compound & space group & method & remark & K/μ & speed of sound (longitudinal) [km/s] & v$_{t}$ [km/s] & average acoustic velocity [km/s] & Debye temperature [K] & minimal lattice thermal conductivity (k$_{min}$) [W/(m·K)] \\
\hline
monoclinic Ag$_{6}$V$_{2}$O$_{5}$(AsO$_{4}$)$_{2}$ & C2/c & r2SCAN & - & 4.55 & 4.15 & 1.71 & 1.93 & 244 & 0.75 \\
orthorhombic Mg$_{2}$Ir intermetallic & Cmcm & r2SCAN & metallic, and in good metals electrons carry most of the heat & 2.00 & 4.68 & 2.56 & 2.86 & 337 & 0.86 \\
CoSeO3·H2O & P2_1/c, monoclinic & r2SCAN+U+rVV10 & - & 1.61 & 4.00 & 2.33 & 2.59 & 349 & 0.99 \\
half-Heusler YPdSb & F$\bar{4}$3m & r2SCAN & - & 2.01 & 4.63 & 2.53 & 2.83 & 293 & 0.65 \\
tetragonal Mn$_{2}$Co$_{2}$IrPtGa$_{2}$ & P$\bar{4}$m2 & r2SCAN & metallic, and in good metals electrons carry most of the heat & 2.46 & 4.93 & 2.53 & 2.83 & 358 & 1.0 \\
cubic YZrAl$_{4}$ intermetallic & F$\bar{4}$3m & r2SCAN & metallic, and in good metals electrons carry most of the heat & 1.19 & 7.16 & 4.51 & 4.97 & 556 & 1.3 \\
monoclinic BaCa$_{6}$Mg$_{2}$ intermetallic & C2/m & r2SCAN & metallic, and in good metals electrons carry most of the heat & 2.08 & 3.96 & 2.14 & 2.39 & 207 & 0.39 \\
Hf3Ti & P63/mmc & r2SCAN & metallic, and in good metals electrons carry most of the heat & 1.90 & 4.06 & 2.26 & 2.51 & 271 & 0.62 \\